Be$_2$Na$_6$O$_5$ (P4$_2$/mnm) by r²SCAN => mean Bader effective charge Q$_B$ of Na 0.85 e, mean Bader effective charge Q$_B$ of Be 1.73 e, mean Bader effective charge Q$_B$ of O -1.71 e
Ga$_3$CuTi$_2$ (Fmmm) by r²SCAN => Ti 3d PDOS per atom integrated over occupied states 3.0, barycentre of the filled part of the Ti 3d band referenced to the Fermi energy -1.73 eV, Cu 3d PDOS per atom integrated over occupied states 9.7, barycentre of the filled part of the Cu 3d band referenced to the Fermi energy -3.67 eV, Ga 4s PDOS per atom integrated over occupied states 1.1, barycentre of the filled part of the Ga 4s band referenced to the Fermi energy -7.47 eV